First-principles data

Q: What does rev-vdW-DF2 give for H in place of one Pt atom in the top plane of the Pt(111) surface (H sits at the side of the vacancy, whose formation is included)?
A: The height of H above the clean surface's top atoms is 0.82 Å, the displacement of H from the lattice site is 1.97 Å, the distance from H to the nearest Pt is 1.75 Å, the Bader charge of H is -0.03 e and the largest displacement of a host atom is 0.09 Å.

Task: estimate the r2SCAN on HSE06 geometries result for a complex of Hf on the La site and Sr on the La site (Hf_{La}–Sr_{La}) in A-lanthana (charge +1, spin 1/2, about C1 symmetry, nucleus: Hf with 5 O at 2.01 to 2.12 Å, part of the defect, 3.1 Å from the atom with the most spin) (remark: a lower, rearranged state exists).
Answer: net spin on the atom (in its Voronoi cell) -0.010 electrons

Q: What does hybrid DFT (HSE06) give for a complex of Mg on the Zn site and an In-site vacancy (Mg_{Zn}–V_{In}) in IGZO in No. 10 (with its cations ordered, on the In site with 6 O neighbours at a mean 2.19 Å, net spin 1 μB at charge -2 and 0 μB at charge -3) (remark: the same atoms are lower as another defect; the pair isn't bound at some charges)?
A: The transition level above valence band (-2/-3) is 1.54 eV and the transition level below conduction band (-2/-3) is 1.48 eV.

Task: estimate the RPBE//rev-vdW-DF2 result for the dissociation of adsorbed CH2CHCH2O into adsorbed CH2CHCHO and H on Ni(111) (remark: not checked against measurements).
Answer: reaction energy (each species adsorbed separately) -0.38 eV

Q: What does PBEsol (partly with r2SCAN force constants) + T-matrix and Boltzmann transport give for Co on the Hf site (Co_{Hf}) in monoclinic hafnia in No. 14 (charge -2, 3 unpaired electrons, no free-carrier scattering, 1e20 defects/cm³) (remark: the same calculation in r2SCAN missed its lab check on dopants that give free carriers; the defect's scattering is probably a little low; leaves out scattering by the defect's spin or reorientation; the host's anharmonic force constants fit less well than usual)?
A: The mean phonon-defect scattering rate from the force-constant change alone (1.5 THz) is 7.0 ns⁻¹, the mean phonon-defect scattering rate from the force-constant change alone (2 THz) is 60 ns⁻¹, the mean phonon-defect scattering rate from the force-constant change alone (3 THz) is 91 ns⁻¹, the mean phonon-defect scattering rate from the force-constant change alone (4 THz) is 66 ns⁻¹, the mean phonon-defect scattering rate from the force-constant change alone (6 THz) is 79 ns⁻¹ and the mean phonon-defect scattering rate from the force-constant change alone (8 THz) is 81 ns⁻¹.

Q: What does ωB97M-V/SMD//B3LYP-D4 give for the second intermediate in the aqueous cleavage of the Ge-O bond of GeF3-OSi(OH)3 (a cluster model of a silicate of Ge) by HF with H3O⁺ (3 further explicit waters, etchant at 1 mol/L, its parts already together, associative path; at this point: adduct)?
A: The Ge-O Wiberg bond order (bond to the leaving group) is 0.61, the intrinsic atomic orbital charge on the central Ge is 1.87 e and the intrinsic atomic orbital charge on the leaving O is -0.99 e.

Task: estimate the r2SCAN+rVV10//rev-vdW-DF2 result for H2 adsorbed on Al/Ir-terminated IrAl(110) precovered with 8.8 CH3 per nm² (1.02 nm² cell) (remark: the same calculation in rev-vdW-DF2 missed its lab check on clean surfaces; it may split as it lands).
Answer: change in adsorption energy from the clean surface (positive if weaker) -0.01 eV

Q: What does RPBE//r2SCAN+rVV10 give for the etch step (*Si)2(*SiH)SiH + H2O2(g) → (*Si)2SiH(OH) + *SiH(OH) (H2O2 breaking the Si-Si dimer bond; biaxially strained by -2%) on Si(100)-2×1 with the dangling bond of every dimer atom saturated by one H (1.14 nm² cell) (remark: not checked against measurements)?
A: The adsorption energy before reaction (negative if bound) is 0.11 eV and the reaction energy (from the separated reactants to the product) is -4.27 eV.

Q: What does DFT (r2SCAN) give for an added Rh atom in a-ZrSiO4 (charge 0, mean over cells' lowest sites) (remark: not checked against measurements; a learned potential made the glass)?
A: The solution energy (against bulk Rh) is 2.46 eV and the solution energy (against a free Rh atom) is -2.94 eV.

Task: estimate the ωB97M-V with measured sublimation enthalpies and rev-vdW-DF2's formation energy of the solid result for the reaction MoOCl4(g) + 4 SiH2I2(g) → MoSi2(s) + SiCl4(g) + SiI2(g) + H2O(g) + 6 HI(g) (remark: this method missed its lab check).
Answer: reaction enthalpy at 298 K -0.97 eV

Q: What does hybrid DFT (HSE06) give for In_Se in free-standing monolayer 1T-PtSe2 (remark: such values missed their lab check)?
A: The transition level above valence band (+1/0) is 0.48 eV, the transition level below conduction band (+1/0) is 1.50 eV, the transition level relative to the vacuum level (+1/0) is -5.65 eV, the transition level above valence band (0/-1) is 1.27 eV, the transition level below conduction band (0/-1) is 0.71 eV and the transition level relative to the vacuum level (0/-1) is -4.86 eV.

Task: estimate the harmonic transition-state theory on rev-vdW-DF2 result for the Si3H8* → SiH3SiH2* + SiH3* step on the Ni/Si-terminated NiSi(010) slab (bulk axes ordered b < a < c) (remark: this method missed its lab check on barriers; a pose with a barely broken bond is lower).
Answer: log10 of the backward rate constant in s⁻¹ (300 °C, per site at unit coverages) -1.3